AlFe2 (space group I4/mcm) by SOGGA → energy of formation 0.11 eV per atom
BiInY6CO (space group F-43m) by BEEF-vdW → energy of formation -1.02 eV per atom